First-principles data

w-Al0.67Sc0.33N:Ga with Ga at 16.7% of cation sites, (0001) film at -1% biaxial strain, one quasi-random Al24Sc16Ga8N48 cell, single domain | GGA-PBEsol (remark: not checked against measurements) | e33 2.03 C/m² | e31 -0.74 C/m² | e15 -0.33 C/m² | piezoelectric stress constant e31,f of a clamped thin film -1.93 C/m²
InMe3 adsorbed on fluorinated rutile SnO2(110), with 4.7 terminal F and 4.7 bridging F per nm², coverage 0.78 per nm², reacted: split into InC2H6 (on F) and CH3 (on F), 1 In-C bond opened | r2SCAN+rVV10 (remark: not checked against measurements; electrons probably enter the slab's conduction band, so it's sensitive to the cell and method; depends on the slab's thickness) | ΔE_ads, reactive, from the gas phase (exothermic < 0) -2.14 eV
(102)[010] symmetric tilt grain boundary in θ-CuAl2 | r²SCAN | radius of the largest interstitial hole, to the nearest nucleus 1.99 Å
wurtzite GaN in P63mc, O on N's site next to a vacancy of Ga, charge -1, spin 1/2, about C1 symmetry, nucleus: Ga with 4 N at 1.95 to 1.96 Å, 3.49 Å from the atom with the most spin | r2SCAN on HSE06 geometries | ⁶⁹Ga quadrupolar coupling constant C_Q 2.27 MHz | integrated spin magnetization in the atom's Voronoi volume -0.002 electrons
a free-standing (11-20) film of 10 cation layers cut from wurtzite (P63mc) AlN, with 3 H2O taken up on each face per 27 Å² cell | r2SCAN+rVV10 (remark: not checked against measurements) | mean bond length of NH bound to 3 cations (inside the film) 1.88 Å | mean Bader charge of NH bound to 3 cations (inside the film) -1.63 e
gaseous HfBr4, name: hafnium tetrabromide | binary-encounter-Bethe (BEB) theory on Hartree-Fock orbitals with an ωB97M-V threshold (remark: not checked against measurements; Hartree-Fock's electronic state may differ from DFT's) | rate coefficient for ionization by electron impact (Maxwell–Boltzmann distribution, k_BT_e = 2 eV) 4.4e-16 m³/s | rate coefficient for ionization by electron impact (Maxwell–Boltzmann distribution, k_BT_e = 3 eV) 4.1e-15 m³/s | rate coefficient for ionization by electron impact (Maxwell–Boltzmann distribution, k_BT_e = 5 eV) 2.9e-14 m³/s | rate coefficient for ionization by electron impact (Maxwell–Boltzmann distribution, k_BT_e = 10 eV) 1.4e-13 m³/s
atomic Br adsorbed on hydroxylated monoclinic HfO2(-111), with 2.3 terminal OH and 2.3 bridging OH per nm², coverage 0.76 per nm² | rev-vdW-DF2//r2SCAN+rVV10 (remark: not checked against measurements) | binding energy to the surface (negative if bound) -1.01 eV | adsorption energy relative to ½ Br2 0.23 eV
gas-phase dissociation PH2(iPr) → PH2 + iPr | r2SCAN-D4//ωB97X-D3(BJ) (remark: not checked against measurements) | bond dissociation energy (BDE) at 0 K 2.50 eV
Ni(tmeda)Cl2 adsorbed on Ni/Si-terminated NiSi(111) precovered with 2.6 H per nm², 1.54 nm² cell, tmeda: tetramethylethylenediamine | RPBE//rev-vdW-DF2 (remark: the same calculation in rev-vdW-DF2 missed its lab check on clean surfaces; an adsorbed state may be short-lived; it may split as it lands; may be bound too weakly, as this method favours another spin; it binds differently on the clean surface) | change in adsorbate binding energy from the clean surface (positive = weakened, negative = strengthened) 0.42 eV
surface reaction CHNH2_ads → CHNH_ads + H_ads on single-crystal Ru(10-15) | RPBE//rev-vdW-DF2 (remark: not checked against measurements) | Δ_rE for separately adsorbed species -0.40 eV
amorphous multicomponent oxide with In, Ga and Zn cations in a mole ratio of 4:2:3, O atom (of a hydroxyl; neighbours Zn at 2.02 Å (which has 4 O), In at 2.21 Å (6 O), Zn at 2.26 Å (5 O); H at 0.970 Å; 0.97 Å from the defect) at interstitial H (charge +1; as a hydroxyl; nearest metals Zn at 2.5 Å, Zn at 2.7 Å, Zn at 2.8 Å, In at 2.9 Å and Ga at 3.6 Å) | LAK ΔSCF on r2SCAN geometries (remark: a learned potential made the glass; without the cell's charged background, about 0.2 eV higher per unit of positive charge) | ΔE_B(O 1s) with respect to the pristine-film O average 1.69 eV
gaseous RhH2F⁺, quartet, rearranged, cation of: fluorodihydridorhodium | PBE0-D3(BJ)//ωB97X-D3(BJ) (remark: a ground state's spin is unsure) | doublet-state electronic energy with respect to the quartet state 0.17 eV
amorphous ternary oxide containing indium and gallium in a mole ratio of 1 to 2, Ga atom (neighbours O at 1.83, 1.93, 1.93 and 2.21 Å; H at 1.61 Å; nearest metal Ga at 3.03 Å; 1.61 Å from the defect) at an O vacancy holding one H (charge 0; as H on metal; the missing O was bonded to 1 In and 3 Ga; nearest metals Ga at 2.1 Å, In at 2.1 Å, Ga at 2.3 Å, Ga at 2.4 Å and Ga at 3.3 Å) | r²SCAN (remark: not checked against measurements; a learned potential made the glass; this method's Ga and In couplings were 30 to 70% too small in two measured radicals; the isotropic part lacks core polarization; this form is never the stable one in HSE06) | ⁶⁹Ga isotropic hyperfine coupling constant 746 MHz | principal value of A(⁶⁹Ga) with the smallest magnitude 720 MHz | ⁶⁹Ga hyperfine principal value (intermediate in magnitude) 720 MHz | principal value of A(⁶⁹Ga) with the largest magnitude 797 MHz
2-atom iridium cluster on the (0001) surface of cobalt, unreacted with the surface | r2SCAN+rVV10 (remark: this method missed its lab check) | energy of the heaped or upright form less the flat-lying form 3.04 eV
one ruthenium atom on an unsupported 1H-MoS2 monolayer with a pair of sulfur vacancies stacked directly above one another in the two faces | RPBE on r2SCAN+rVV10 geometries (remark: the same calculation in r2SCAN+rVV10 missed its lab check) | −ΔE_ads at the most stable site, relative to the free atom 3.85 eV | E_TS − E_free atom for penetration through the sheet -0.98 eV | energy of the lowest-energy site referenced to the adatom on the pristine sheet -1.59 eV | relative energy of the pass-through transition state (zero: adatom on pristine sheet) 1.28 eV
amorphous In-Ga-Zn oxide (In:Ga:Zn = 1:3:2), O atom (bonded to 1 In, 1 Ga and 1 Zn; 2.70 Å from the defect) at an O vacancy holding one H (charge +1; as H on metal; the missing O was bonded to 2 Ga and 1 Zn; nearest metals Ga at 2.0 Å, Ga at 2.0 Å, Zn at 2.9 Å, Ga at 3.2 Å and Ga at 3.3 Å) | r²SCAN (remark: such values missed their lab check; a learned potential made the glass) | ¹⁷O quadrupolar coupling constant C_Q 5.19 MHz | EFG asymmetry parameter η 0.23